Simulation summary

A neutral Si interstitial in Ge10SiC [Cm] (36-atom cell) was studied in HISS, where its density of states within about 0.4 eV of the Fermi level equals 0.011 states/eV per atom.
Hf4In2N7Sc [No. 12] was studied in DFT (LDA), where its density of states within about 0.4 eV of the Fermi level equals 0.170 states/eV per atom.
Within r²SCAN+rVV10, Al9Mo2Ni [No. 1] is found to have a density of states within about 0.4 eV of the Fermi level of 0.439 states/eV per atom.
Within DFT (LDA), a vanadium dopant on an Al site in B2 AlNi [No. 221] (1/16 substitution) is found to have a density of states within about 0.4 eV of the Fermi level of 0.546 states/eV per atom, a spin polarisation near the Fermi level of 0.18 %, a net spin moment of the cell of 0.127 μB and a largest spin moment on one atom of 0.063 μB.